Compound & Space group & Case & Theory & Result \\
\hline
TiCoGe$_2$ & P4/nmm, #129 & (100) slab, 7.4 Å film & LDA & density of states within about 0.2 eV of the Fermi level 0.649 states/eV per atom \\
BaPd$_2$Au & R$\bar{3}$m, #166 & (10$\bar{1}$0) slab, 6.7 Å film & PBEsol & density of states within about 0.2 eV of the Fermi level 0.419 states/eV per atom \\
AgAl$_7$ & R$\bar{3}$m, #166 & (11$\bar{2}$0) slab, 4.3 Å film & r2SCAN & density of states within about 0.2 eV of the Fermi level 0.393 states/eV per atom \\
Co$_4$Ga$_3$Ge & P4/mmm, #123 & (110) slab, 4.0 Å film & PBEsol & density of states within about 0.2 eV of the Fermi level 1.377 states/eV per atom; spin polarisation near the Fermi level -42.95 %; largest spin moment on one atom 0.877 μB \\
CoNiInSb & P2$_1$, #4 & (001) slab, 15.3 Å film & r2SCAN & density of states within about 0.2 eV of the Fermi level 0.586 states/eV per atom \\
Zr$_2$Zn$_3$ & Cmcm, #63 & (001) slab, 6.3 Å film & LDA & density of states within about 0.2 eV of the Fermi level 1.060 states/eV per atom \\
MnAu2Ag & I-4m2 & (100) surface, 6.0 Å film & r2SCAN & density of states within about 0.2 eV of the Fermi level 0.435 states/eV per atom; largest spin moment on one atom 4.560 μB \\
CaNi2 & P63/mmc & (10-10) surface, 4.3 Å film & PBEsol & density of states within about 0.2 eV of the Fermi level 1.196 states/eV per atom; spin polarisation near the Fermi level -43.15 %; largest spin moment on one atom 0.358 μB \\
Ta$_6$Nb & R$\bar{3}$, #148 & (11$\bar{2}$0) slab, 12.3 Å film & PBEsol & density of states within about 0.2 eV of the Fermi level 1.387 states/eV per atom \\
Mg$_4$HfAg$_5$ & P4/mmm, #123 & (110) slab, 9.0 Å film & PBEsol & density of states within about 0.2 eV of the Fermi level 0.582 states/eV per atom \\
InSn$_3$Bi & P2$_1$/m, #11 & - & MS-PBEl & density of states within about 0.2 eV of the Fermi level 0.509 states/eV per atom \\
NiHfAs$_2$ & - & (001) thin film, about 13 Å thick (on the ordered crystal's own axes) & optB86b-vdW & density of states within about 0.2 eV of the Fermi level 0.574 states/eV per atom \\
CaPd$_2$Sn & P6$_3$/mmc, #194 & - & HSE12 & density of states within about 0.2 eV of the Fermi level 0.415 states/eV per atom \\
RuIr8 & I4/mmm & (110) surface, 22.9 Å film & r2SCAN & density of states within about 0.2 eV of the Fermi level 0.885 states/eV per atom \\
BaNbRhAs$_2$ & I$\bar{4}$m2, #119 & - & HSE06 & density of states within about 0.2 eV of the Fermi level 0.387 states/eV per atom \\
SrPdAuSi$_2$ & I$\bar{4}$m2, #119 & (100) slab, 8.7 Å film & HSE06 & density of states within about 0.2 eV of the Fermi level 0.465 states/eV per atom \\